Calculated properties

Q: What does r2SCAN shifted to the HSE06 gap give for Li4CrTi3S8 [Cm]?
A: The calculated E_onset − Eg is 0.37 eV, the direct absorption onset at α = 10 μm⁻¹ is 1.81 eV, the α_dir(589 nm) is 17 per μm and the ideal solar cell efficiency η (thickness L = 0.5 μm, direct absorption) is 22.1 %.

Task: estimate the r2SCAN+rVV10 shifted to the HSE06 gap result for TlTaOBr4 [C2].
Answer: calculated E_onset − Eg 0.44 eV, direct absorption onset at α = 10 μm⁻¹ 3.01 eV, α_dir(589 nm) 0.00 per μm and ideal solar cell efficiency η (thickness L = 0.5 μm, direct absorption) 8.4 %

Task: estimate the r2SCAN+rVV10 shifted to the HSE06 gap result for diindium tritelluride [Cm].
Answer: calculated E_onset − Eg 0.62 eV, direct absorption onset at α = 10 μm⁻¹ 1.77 eV and ideal solar cell efficiency η (thickness L = 0.5 μm, direct absorption) 13.8 %

Task: estimate the r2SCAN shifted to the HSE06 gap result for Zr2Rh2BiSb [Pm].
Answer: calculated E_onset − Eg 0.63 eV, direct absorption onset at α = 10 μm⁻¹ 2.18 eV, α_dir(589 nm) 2.6 per μm and ideal solar cell efficiency η (thickness L = 0.5 μm, direct absorption) 15.3 %

Task: estimate the r2SCAN+rVV10 shifted to the HSE06 gap result for bismuth(III) selenide [C2/m].
Answer: calculated E_onset − Eg 0.45 eV, direct absorption onset at α = 10 μm⁻¹ 1.77 eV, α_dir(589 nm) 30 per μm and ideal solar cell efficiency η (thickness L = 0.5 μm, direct absorption) 20.7 %

Q: What does r2SCAN+rVV10 shifted to the HSE06 gap give for Cs2InSn2Br7 [I4/mmm]?
A: The calculated E_onset − Eg is 0.00 eV, the direct absorption onset at α = 10 μm⁻¹ is 2.07 eV, the α_dir(589 nm) is 11 per μm and the ideal solar cell efficiency η (thickness L = 0.5 μm, direct absorption) is 32.8 %.

Task: estimate the r2SCAN+U shifted to the HSE06 gap result for Sr8Mg3FeMo4O24 [C2/m].
Answer: calculated E_onset − Eg 0.18 eV, direct absorption onset at α = 10 μm⁻¹ 1.36 eV, α_dir(589 nm) 0.19 per μm and ideal solar cell efficiency η (thickness L = 0.5 μm, direct absorption) 18.8 %

Q: What does r2SCAN+rVV10 shifted to the HSE06 gap give for CsLa3CCl6 [C2/m]?
A: The calculated E_onset − Eg is 0.16 eV, the direct absorption onset at α = 10 μm⁻¹ is 1.01 eV, the α_dir(589 nm) is 2.2 per μm and the ideal solar cell efficiency η (thickness L = 0.5 μm, direct absorption) is 19.4 %.

Q: What does r2SCAN shifted to the HSE06 gap with spin–orbit coupling give for BiMgIO6 [P312]?
A: The calculated E_onset − Eg is 0.11 eV, the direct absorption onset at α = 10 μm⁻¹ is 3.37 eV, the α_dir(589 nm) is 0.00 per μm and the ideal solar cell efficiency η (thickness L = 0.5 μm, direct absorption) is 9.0 %.

Q: What does r2SCAN shifted to the HSE06 gap give for GdBi2AuO6 [P2/m]?
A: The calculated E_onset − Eg is 0.45 eV, the direct absorption onset at α = 10 μm⁻¹ is 4.36 eV, the α_dir(589 nm) is 0.00 per μm and the ideal solar cell efficiency η (thickness L = 0.5 μm, direct absorption) is 8.7 %.

Task: estimate the r2SCAN shifted to the HSE06 gap result for Ca11Si9As16 [P1].
Answer: calculated E_onset − Eg 0.28 eV, direct absorption onset at α = 10 μm⁻¹ 2.18 eV, α_dir(589 nm) 7.7 per μm and ideal solar cell efficiency η (thickness L = 0.5 μm, direct absorption) 24.4 %

Task: estimate the r2SCAN+rVV10 shifted to the HSE06 gap result for K2AgPaSe4 [P2/m].
Answer: calculated E_onset − Eg 0.15 eV, direct absorption onset at α = 10 μm⁻¹ 2.03 eV, α_dir(589 nm) 13 per μm and ideal solar cell efficiency η (thickness L = 0.5 μm, direct absorption) 25.9 %